Calculated properties

compound & symmetry & system & theory & remark & most stable charge state at the dislocation core with the Fermi level at mid-gap [e] & most stable charge state in the bulk with the Fermi level at mid-gap [e] & charge transition level ε(+1/0) at the dislocation core, relative to the bulk VBM [eV] & charge transition level ε(0/-1) at the dislocation core, relative to the bulk VBM [eV] & charge transition level ε(+1/0) in the bulk, relative to the VBM [eV] \\
\hline
hexagonal SiC & P6₃mc & substitutional Ta on the Si site at a pure-edge threading dislocation (b = a), polytype 4H, 1/3⟨11-20⟩(1-100) slip system, ξ = [0001], minimum-energy core among those found, linear defect density of 1 per 10.1 Å & HSE06 on r²SCAN geometries & not checked against measurements & 0.00 & 1 & 1.21 & 1.77 & 2.50 \\